Na2LiIrCl6 (R3), neutral Ir vacancy, 40-atom cell by TM => total spin magnetic moment of the cell 3 μ_B, max. atomic spin moment m_s 0.499 μ_B
CuNO3 (No. 167), silicon on the nitrogen site (Si_N), site fraction 1/8 by N12 => total spin magnetic moment of the cell 0.999 μ_B, max. atomic spin moment m_s 0.135 μ_B
hexagonal H3O3Y, barium on the yttrium site (Ba_Y), site fraction 1/4 by r2SCAN => total spin magnetic moment of the cell 0.947 μ_B, max. atomic spin moment m_s 0.091 μ_B
AuCl4K (No. 14), germanium on the gold site (Ge_Au) (site 1 of 2), site fraction 1/4 by rev-vdW-DF2+U+SOC => total spin magnetic moment of the cell 0.984 μ_B, max. atomic spin moment m_s 0.392 μ_B, maximum magnitude of the site-projected orbital moment 0.127 μ_B
Mg3MnN3 (No. 147), neutral interstitial hydrogen atom (H_i), 42-atom supercell by mTASK => total spin magnetic moment of the cell 1.001 μ_B, max. atomic spin moment m_s 2.736 μ_B
K2CoS2 (Ibam), Sr substituting for K, 1 in 12 by r2SCAN+rVV10 (remark: not the ground state) => total spin magnetic moment of the cell 17 μ_B, max. atomic spin moment m_s 2.443 μ_B
Zn2Si2As3Sb (C2), Sn substituting for Sb, 1 in 4 by mBJ (remark: doubtful) => total spin magnetic moment of the cell 0.104 μ_B, max. atomic spin moment m_s 0.032 μ_B
pyrochlore Ca2O7Ta2, rhenium on the calcium site (Re_Ca), site fraction 1/8 by r2SCAN => total spin magnetic moment of the cell 5 μ_B, max. atomic spin moment m_s 2.699 μ_B
Ba2O5W (No. 62), cesium on the barium site (Cs_Ba) (site 1 of 2), site fraction 1/8 by LDA => total spin magnetic moment of the cell 1 μ_B, max. atomic spin moment m_s 0.201 μ_B
MoSTe3W (No. 8), vanadium on the tungsten site, site fraction 1/4 by r2SCAN+rVV10 (remark: doubtful: the moment doesn't fit the electron count, so bands are partly filled on this k-mesh) => total spin magnetic moment of the cell 0.556 μ_B, max. atomic spin moment m_s 0.366 μ_B
zinc blende CdS, palladium on the cadmium site (Pd_Cd), site fraction 1/16 by r2SCAN => total spin magnetic moment of the cell 2 μ_B, max. atomic spin moment m_s 0.917 μ_B
cinnabar-type HgSe (No. 154), rhenium on the mercury site (Re_Hg), site fraction 1/12 by PBEsol => total spin magnetic moment of the cell 1.088 μ_B, max. atomic spin moment m_s 0.668 μ_B
K2S3Ti (No. 15), bismuth on the titanium site (Bi_Ti), site fraction 1/4 by r2SCAN (remark: doubtful) => total spin magnetic moment of the cell 0.332 μ_B, max. atomic spin moment m_s 0.038 μ_B
Br2O5Sb4 (No. 14), neutral missing bromine atom (V_Br), 44-atom supercell by r2SCAN+D3(BJ) => total spin magnetic moment of the cell 1 μ_B, max. atomic spin moment m_s 0.146 μ_B
Cs2TiP2 (Ibam), Nb substituting for Ti, 1 in 6 by PBEsol => total spin magnetic moment of the cell 1 μ_B, max. atomic spin moment m_s 0.230 μ_B
CaCl3In (No. 63), zinc on the indium site (Zn_In), site fraction 1/6 by rVV10 => total spin magnetic moment of the cell 1 μ_B, max. atomic spin moment m_s 0.417 μ_B
Ga7P2As4Sb (R3m), Pb substituting for Ga (site 3 of 7), 1 in 21 by mBEEF (remark: doubtful) => total spin magnetic moment of the cell 0.375 μ_B, max. atomic spin moment m_s 0.053 μ_B
GaNO2Zn2 (No. 36), lead on the gallium site (Pb_Ga), site fraction 1/6 by LDA (remark: doubtful) => total spin magnetic moment of the cell 0.185 μ_B, max. atomic spin moment m_s 0.030 μ_B
SiSe2 (P21/c), Pd substituting for Si (site 2 of 2), 1 in 8 by LDA (remark: doubtful) => total spin magnetic moment of the cell 0.121 μ_B, max. atomic spin moment m_s 0.038 μ_B
CdHgZn2Te4 (Amm2), neutral Cd vacancy, 32-atom cell by PBEsol (remark: doubtful) => total spin magnetic moment of the cell 0.287 μ_B, max. atomic spin moment m_s 0.038 μ_B
GeNi3 (No. 194), neutral antisite nickel on the germanium sublattice (Ni_Ge), 24-atom supercell by TM (remark: doubtful) => total spin magnetic moment of the cell 1.982 μ_B
Ag4TeO4S (P213), Mn substituting for Ag (6-fold site), 1 in 16 by r2SCAN (remark: doubtful: the moment doesn't fit the electron count, so bands are partly filled on this k-mesh) => total spin magnetic moment of the cell 4.25 μ_B, max. atomic spin moment m_s 4.074 μ_B
Cd2MgO4Zn (No. 8), neutral missing cadmium atom (V_Cd) (site 4 of 4), 32-atom supercell by vdW-DF2 => total spin magnetic moment of the cell 1.996 μ_B, max. atomic spin moment m_s 0.322 μ_B
GeS2 (No. 137), cobalt on the germanium site (Co_Ge), site fraction 1/8 by vdW-DF-cx (remark: doubtful: the moment doesn't fit the electron count, so bands are partly filled on this k-mesh) => total spin magnetic moment of the cell 3.224 μ_B, max. atomic spin moment m_s 1.831 μ_B